[r²SCAN ΔSCF on r²SCAN+rVV10 geometries] amorphous InGaZnO4 with 6.9 OH groups/nm², surface O atom (bonded to 2 Zn, and to Hf of the adsorbate; 0.2 Å below the adsorbate-free surface's top heavy atom) beside the adsorbed product of the step O-H* + O-HfCl3* → (O)2HfCl2* + HCl (earlier: HfCl4 binds at O-H and loses Cl as HCl), at a coverage of 0.86/nm² (remark: its lab check passed, but had no case like this; one small patch, and a learned potential made the glass; the surface is metastable, as it has a lower form; the product may have lower forms): E_B(O 1s) (adsorbate-free surface E_vac = 0, calibrated to one experimental line) = 535.14 eV, O 1s binding energy shift relative to the substrate peak = 0.60 eV, initial-state component of the O 1s binding energy shift with respect to the substrate line = 0.21 eV, screening component of the substrate-referenced oxygen 1s binding-energy shift = 0.39 eV
[r²SCAN+rVV10] α-cristobalite SiO2(101) with 4.9 single silanols per nm², reaction Mo(CO)6 → Mo(CO)5* + CO (neutral ligand's displacement), 1.63 nm² cell: new Mo-O bond length in the product = 2.33 Å